{"compound": "ordered Si0.25Ge0.75", "space_group": "I-42d", "method": "PET-OMAD-S (machine-learned potential)", "E_f [eV/atom]": 0.01}